Computed values

CuPdF5 [Immm]
functional: r2SCAN shifted to the HSE06 gap
direct absorption at 589 nm: 52 per μm

K3NaAg2P2 [Pm]
functional: r2SCAN+rVV10 shifted to the HSE06 gap
direct absorption at 589 nm: 4.2 per μm

K3Pb2TaS6 [C2/m]
functional: r2SCAN+rVV10 shifted to the HSE06 gap
direct absorption at 589 nm: 32 per μm

C20H11N3 [P-1]
functional: r2SCAN+rVV10 shifted to the HSE06 gap
direct absorption at 589 nm: 8.5 per μm